formula & symmetry & system & theory & calculated E_gap [eV] \\
\hline
orthorhombic CuNaSe & Cmme & +1% (001) biaxial strain & DD-r²SCANH & 3.42 \\